Q: What does DFT-LDA give for HfO2 + 6.25 at.% Ce (cation basis), orthorhombic Pbca, antipolar (clamped to the polar phase's (111) plane at 0% biaxial strain, in its own lowest orientation, one quasi-random Hf30Ce2O64 cell) (remark: not checked against measurements)?
A: The smallest pseudocubic lattice constant is 4.993 Å, the middle pseudocubic lattice parameter is 5.026 Å and the longest edge of the pseudocubic cell is 5.193 Å.

Q: What does DFT (PBEsol) give for antipolar orthorhombic (Pbca) HfO2 with Si on 3.12% of the cation sites (stress-free, one quasi-random Hf31SiO64 cell) (remark: not checked against measurements)?
A: The smallest pseudocubic lattice constant is 4.980 Å, the middle pseudocubic lattice parameter is 5.044 Å and the longest edge of the pseudocubic cell is 5.201 Å.

Q: What does DFT-LDA give for Si-doped tetragonal ZrO2 (P42/nmc) with 6.25% of the cation sites substituted (clamped to the polar phase's (001) plane at -2% biaxial strain, in its own lowest orientation, one quasi-random Zr30Si2O64 cell) (remark: not checked against measurements)?
A: The smallest pseudocubic lattice constant is 4.904 Å, the middle pseudocubic lattice parameter is 5.059 Å and the longest edge of the pseudocubic cell is 5.132 Å.

Task: estimate the r2SCAN meta-GGA result for monoclinic (P21/c) ZrO2 with Ge on 6.25% of the cation sites, with the dopants filling adjacent cation planes in turn, normal to the polar phase's b axis (stress-free, Zr30Ge2O64 cell) (remark: not checked against measurements).
Answer: smallest pseudocubic lattice constant 5.142 Å, middle pseudocubic lattice parameter 5.167 Å and longest edge of the pseudocubic cell 5.373 Å

Task: estimate the r2SCAN meta-GGA result for monoclinic ZrO2 (P21/c) alloyed with Mg and Mo at 3.12% and 3.12% of the metal sites, respectively (stress-free, one quasi-random Zr30MgMoO64 cell) (remark: not checked against measurements).
Answer: smallest pseudocubic lattice constant 5.144 Å, middle pseudocubic lattice parameter 5.209 Å and longest edge of the pseudocubic cell 5.328 Å

Q: What does HSE06 hybrid DFT give for tetragonal (P42/nmc) ZrO2 with Cr on 6.25% of the cation sites and compensating vacancies on 1.56% of the O sites (stress-free, one quasi-random Zr30Cr2O63 cell) (remark: not checked against measurements; the tetragonal cell is distorted, and is tetragonal only on average)?
A: The smallest pseudocubic lattice constant is 5.075 Å, the middle pseudocubic lattice parameter is 5.087 Å and the longest edge of the pseudocubic cell is 5.210 Å.

Q: What does HSE06 hybrid DFT give for tetragonal (P42/nmc) HfO2 with Gd on 3.12% of the cation sites, Sc on 3.12% of the cation sites and compensating vacancies on 1.56% of the O sites (stress-free, one quasi-random Hf30GdScO63 cell) (remark: not checked against measurements; the tetragonal cell is distorted, and is tetragonal only on average)?
A: The smallest pseudocubic lattice constant is 5.078 Å, the middle pseudocubic lattice parameter is 5.106 Å and the longest edge of the pseudocubic cell is 5.206 Å.

Task: estimate the r²SCAN+rVV10 result for Sc-doped m-HfO2 (P21/c), 12.5 cat% Sc, with 3.12% compensating O vacancies (stress-free, one quasi-random Hf28Sc4O62 cell) (remark: not checked against measurements).
Answer: smallest pseudocubic lattice constant 5.113 Å, middle pseudocubic lattice parameter 5.160 Å and longest edge of the pseudocubic cell 5.267 Å

Q: What does r2SCAN meta-GGA give for Ga-doped, O-deficient tetragonal Hf0.75Zr0.25O2 (P42/nmc) with Ga on 6.25% of cation sites and compensating vacancies on 1.56% of O sites (stress-free, one quasi-random Hf23Zr7Ga2O63 cell) (remark: not checked against measurements; the tetragonal cell is distorted, and is tetragonal only on average; the atoms moved further after the cell was relaxed, which leaves some stress)?
A: The smallest pseudocubic lattice constant is 5.066 Å, the middle pseudocubic lattice parameter is 5.076 Å and the longest edge of the pseudocubic cell is 5.194 Å.

Q: What does r2SCAN meta-GGA give for Si-doped tetragonal HfO2 (P42/nmc) with 6.25% of the cation sites substituted (clamped to the polar phase's (111) plane at 0% biaxial strain, in its own lowest orientation, one quasi-random Hf30Si2O64 cell) (remark: not checked against measurements; the tetragonal cell is distorted, and is tetragonal only on average)?
A: The smallest pseudocubic lattice constant is 5.062 Å, the middle pseudocubic lattice parameter is 5.083 Å and the longest edge of the pseudocubic cell is 5.233 Å.

Q: What does r2SCAN meta-GGA give for t-ZrO2 (space group P42/nmc) co-doped with 6.25% La and 3.12% Ge on cation sites plus 1.56% compensating V_O per O site (stress-free, one quasi-random Zr29La2GeO63 cell) (remark: not checked against measurements)?
A: The smallest pseudocubic lattice constant is 5.131 Å, the middle pseudocubic lattice parameter is 5.139 Å and the longest edge of the pseudocubic cell is 5.228 Å.

Task: estimate the r²SCAN+rVV10 result for the antipolar Pbca phase of ZrO2 with Ba substituted on 3.12% of the cation sites and 1.56% of the O sites vacant for charge compensation (clamped to the polar phase's (111) plane at -2% biaxial strain, in its own lowest orientation, one quasi-random Zr31BaO63 cell) (remark: not checked against measurements).
Answer: smallest pseudocubic lattice constant 5.009 Å, middle pseudocubic lattice parameter 5.084 Å and longest edge of the pseudocubic cell 5.244 Å